Calculated properties

formula & theory & remark & result \\
\hline
Fm$\bar{3}$m BaF$_{2}$(111) on top of R$\bar{3}$m Bi$_{2}$Te$_{3}$(0001) & r²SCAN+rVV10 & - & work of separation 0.296 J/m²; shortest distance across 3.56 Å; interface dipole -0.0840 eV \\
P21/c Pd7Se2(001) on Fm-3m Pt(100) & r²SCAN+rVV10 & - & work of separation 3.20 J/m²; shortest distance across 2.47 Å; contact potential -1.12 eV \\
Pm$\bar{3}$m YAg(110) on top of Pnma LaYO$_{3}$(001) & r²SCAN+rVV10 & this method failed a lab check: work of separation & work of separation 2.05 J/m² \\
I4$_{1}$/amd BaCu$_{2}$O$_{2}$(001) on top of Fm$\bar{3}$m SrO(100) & r²SCAN+rVV10 & - & work of separation 1.01 J/m²; shortest distance across 1.80 Å; interface dipole 1.09 eV \\